r2SCAN predicts that Cu4Sb3SnSr2 in P-4m2, #115 has a plasma frequency ωp of 3.31 eV, a vF,rms of 5.17 ×10⁵ m/s, a product of resistivity and mean free path of 25.6 ×10⁻¹⁶ Ω m², a minimum plasma energy ħω_p of 2.31 eV, a largest intraband plasma frequency of 3.71 eV and a product of resistivity and electron mean free path along the most favourable axis of 21.2 ×10⁻¹⁶ Ω m². r²SCAN+rVV10 gives BaBi2Pt in Cmcm, #63 a bare conduction-electron plasma energy Ep of 3.63 eV, a minimum principal-axis bare plasma energy ħω_p,min of 2.31 eV, a lowest-energy plasmon of 10.75 eV, a −ε1/ε2 at 633 nm of 0.01, an αs (opaque sample) of 46 % and a fraction of daylight transmitted by a 10-nm-thick film of 33 %. HSE06 predicts that CdCu2S2SnTe2 in Fmm2, #42 has a calculated electronic band gap of 0.56 eV. r2SCAN gives Al4AuCa2Ga3 in P-4m2, #115 a mean interband ε″ (800–2500 nm) of 24. r²SCAN+U+rVV10 predicts that Br6MoTl2 in I4/m, #87 has a stiffness coefficient c11 of 42.6 GPa, a stiffness coefficient c12 of 8.6 GPa, a stiffness coefficient c13 of 15.9 GPa, a stiffness coefficient c33 of 32.7 GPa, a stiffness coefficient c44 of 5.8 GPa and a stiffness coefficient c66 of 3.7 GPa. r²SCAN+rVV10 predicts that As2ClIPb4S6 in Pmn2_1, #31 has a nearest-neighbour As–S distance of 2.24 angstrom, a nearest-neighbour Pb–S distance of 2.77 angstrom, a nearest-neighbour Pb–Cl distance of 2.81 angstrom and a nearest-neighbour Pb–I distance of 3.14 angstrom. r²SCAN+rVV10 predicts that Br3La in Cmcm, #63 has a density of states effective mass of holes of 1.2 m_e, a NV (300 K) of 3.2e+19 cm^-3 and an E(VB) − E(VB−1) of 0.16 eV. r2SCAN gives ZnTeO4 in Pbcn a principal EFG component Vzz at the Zn site of -5.25 ×10²¹ V/m², a quadrupole asymmetry parameter for zinc of 0.86, a modulus of the zinc nuclear quadrupole coupling e²Qq/h of 15.5 MHz, a position of the highest-frequency peak in the zinc NQR spectrum of 4.19 MHz, a principal EFG component Vzz at the Te site of -25.4 ×10²¹ V/m² and a quadrupole asymmetry parameter for tellurium of 0.10. r2SCAN gives As3S2Sc6Se in C2/m, #12 a per-atom electron population of the occupied Se(4p) states of 4.8, a barycentre of the filled part of the Se 4p band referenced to the Fermi energy of -5.01 eV, a per-atom electron population of the occupied S(3p) states of 4.8 and a barycentre of the filled part of the S 3p band referenced to the Fermi energy of -5.36 eV. r²SCAN+rVV10 predicts that Ag3KSe4V in P-43m, #215 has a ⟨q_Bader⟩(K) of 0.84 e, a ⟨q_Bader⟩(Ag) of 0.29 e, a ⟨q_Bader⟩(V) of 1.40 e and a ⟨q_Bader⟩(Se) of -0.78 e. r2SCAN predicts that CuSi in Pnma, #62 has a ρλ along the worst axis of 62.5 ×10⁻¹⁶ Ω m². HSE06 predicts that C10H10F3NO7 in P-1, #2 has a calculated electronic band gap of 6.32 eV. r2SCAN predicts that CaMg3Y2 in P4/mmm, #123 has a G of 23.0 GPa, an E-modulus of 57.2 GPa, a Poisson ratio of 0.24, a density ρ of 2.79 g/cm3, a modulus of hydrostatic compression of 36.9 GPa and an A^U of 2.1. r²SCAN+rVV10 gives NaSrI2Br in P21/m a modulus of the strontium nuclear quadrupole coupling e²Qq/h of 16.0 MHz, a position of the highest-frequency peak in the strontium NQR spectrum of 2.63 MHz, a principal EFG component Vzz at the Br site of -2.63 ×10²¹ V/m², a quadrupole asymmetry parameter for bromine of 0.28, a modulus of the bromine nuclear quadrupole coupling e²Qq/h of 19.7 MHz and a position of the highest-frequency peak in the bromine NQR spectrum of 9.96 MHz. r²SCAN+rVV10 predicts that AuKSe2Zn in Cmme, #67 has an electron effective mass along [010] of 0.25 m_e, an electron effective mass along a of 0.42 m_e and an electron effective mass along [001] of 0.69 m_e. r2SCAN predicts that TiNb5C4 in C2/m has a stiffness coefficient c46 of -20.5 GPa. r²SCAN shifted to the HSE06 gap predicts that Gd6O12W in R-3, #148 has a static index of refraction (electronic only) of 2.07, an optical permittivity ε_opt of 4.28, a RI at 589 nm of 2.12, a static electronic birefringence of 0.039, a birefringence at 589 nm of 0.041 and a V-number of 31. r2SCAN predicts that CaSn2Y in Pmc2_1, #26 has an imaginary part of the interband dielectric function at 3 eV of 15 and an imaginary part of the interband dielectric function at 5 eV of 7.8. r2SCAN predicts that CaRh2Zn2 in P4/mbm, #127 has a plasma frequency ωp of 3.87 eV, a vF,rms of 5.20 ×10⁵ m/s, a product of resistivity and mean free path of 17.7 ×10⁻¹⁶ Ω m², a minimum plasma energy ħω_p of 3.52 eV, a largest intraband plasma frequency of 4.48 eV and a product of resistivity and electron mean free path along the most favourable axis of 13.7 ×10⁻¹⁶ Ω m². HSE06 gives As2O7Ti in C2/c, #15 a calculated smallest valence-to-conduction band separation at the same k-point of 4.81 eV and a calculated band gap with SOC of 4.58 eV. r2SCAN predicts that Cu2Ni2Zn7 in Imm2, #44 has a L* value of 82, an a* (CIELAB colour) of 5, a b* of 3 and a C* value in CIELAB color space of 5. r²SCAN+rVV10 predicts that C17H15NO5 in P-1, #2 has a V/N of 9.2 A^3/atom. r2SCAN predicts that Au4GaMg5 in P4/mmm, #123 has an absorption cross section per unit volume of a small sphere in water from 400 to 700 nm of 8.2 μm²/μm³ and an absorption cross section per unit volume of a small sphere in water from 700 to 1350 nm of 1.5 μm²/μm³. r2SCAN predicts that AcFeN2 in P3_121, #152 has a nearest-neighbour Fe–N distance of 1.90 angstrom and a nearest-neighbour Ac–N distance of 2.62 angstrom.